PBEsol on HSE06 geometries predicts that Si-site Zn in zinc-blende SiGe (an ordered alloy, charge -1, spin 1/2, about Cs symmetry, nucleus: Ge with 3 Si at 2.38 to 2.39 Å and 1 Zn at 2.50 Å, with the most spin) (remark: probably depends on the cell's size; the isotropic part lacks core polarization) has an isotropic ⁷³Ge hyperfine constant of -24.3 MHz and an anisotropic ⁷³Ge hyperfine coupling constant b (A∥ = a + 2b) of -7.67 MHz.
r²SCAN on HSE06 geometries gives a vacant Ge site next to Ge-site Sb in argutite (GeO2) (charge -2, spin 1/2, about C1 symmetry, nucleus: Ge with 6 O at 1.74 to 1.96 Å, 1.91 Å from the atom with the most spin) (remark: the isotropic part lacks core polarization) an isotropic ⁷³Ge hyperfine constant of 11.6 MHz and an anisotropic ⁷³Ge hyperfine coupling constant b (A∥ = a + 2b) of 0.28 MHz.
PBEsol on HSE06 geometries predicts that O at an interstitial site next to substitutional N in diamond-cubic Ge (at the measured lattice, charge 0, spin 1/2, about C1 symmetry, nucleus: Ge with 4 Ge at 2.45 Å, 4.01 Å from the atom with the most spin) (remark: the isotropic part lacks core polarization) has an isotropic ⁷³Ge hyperfine constant of -16.2 MHz and an anisotropic ⁷³Ge hyperfine coupling constant b (A∥ = a + 2b) of -1.63 MHz.
DD-PBE0 on HSE06 geometries predicts that La-site Ge next to La-site Al in hexagonal La2O3 (P-3m1, No. 164) (charge 0, spin 1/2, about C1 symmetry, nucleus: Ge with 3 O at 1.80 to 1.83 Å, part of the defect and with the most spin) (remark: this charge is never the stable one; the isotropic part lacks core polarization) has an isotropic ⁷³Ge hyperfine constant of -554 MHz and an anisotropic ⁷³Ge hyperfine coupling constant b (A∥ = a + 2b) of -19.4 MHz.